{"formula": "rutile GeO2", "sg": "P42/mnm, tetragonal", "case": "W replacing Ge (W_{Ge}), charge state +1, 1 unpaired electron", "xc": "DFT (PBEsol)", "d_W–O (2 nearest O) [Å]": 1.94, "W–O stretching force constant for the 2 nearest O neighbors [eV/Å²]": 9.6, "distance from W to each of its 3rd to 6th closest O neighbors [Å]": 1.95, "W–O bond-stretching force constant k (3rd–6th closest O atoms) [eV/Å²]": 12.5}